Calculated properties

Compound & Symmetry & System & Method & Result \\
\hline
TiZrSi₂O₈ & I4̄ & - & r2SCAN meta-GGA & crystal density 4.770 g/cc; ⟨d_NN⟩ 1.722 Å; average distance from Zr to its 8 nearest neighbors 2.191 Å; average distance from Ti to its 8 nearest neighbors 2.124 Å \\
LiNbO3-type TaLiO₃ & - & Sc(Li) center, 1 out of 8 & r2SCAN meta-GGA & energy of substitution 0.05 eV \\
Mg2YAg & F-43m & neutral C interstitial, 32-atom cell & r²SCAN+SOC & D(E) averaged from about 0.4 eV below to about 0.4 eV above E_F 0.477 states/eV per atom \\
A15 AuV₃ & - & Zn(Au) center, 1 out of 8 & r2SCAN meta-GGA & D(E) averaged from about 0.4 eV below to about 0.4 eV above E_F 1.255 states/eV per atom \\
VTeSe₄ & C2/m & freestanding sheet, thickness 1 layer & DFT-LDA & work function 5.57 eV \\
Ni₇B₃ & P6₃mc & neutral V(Ni) center (site 1 of 3), 40-atom cell, B-rich growth conditions & PET-OMAD-S (machine-learned potential) & formation enthalpy 1.38 eV \\
PtBaSi₃(100) & I4mm & 4.4 Å thick & HSE06 hybrid DFT & D(E) averaged from about 0.2 eV below to about 0.2 eV above E_F 0.399 states/eV per atom \\
PtLa₂Si & P2₁/m & - & PET-OMAD-S (machine-learned potential) & G_H 16.03 GPa; VRH Young's modulus 44.93 GPa; highest Gamma-point phonon wavenumber of the calculated cell 288.2 cm^-1; Poisson's ratio ν_H in the Hill approximation 0.401; polycrystalline longitudinal elastic wave velocity v_l 3.416 km/s; v_t (polycrystal) 1.389 km/s \\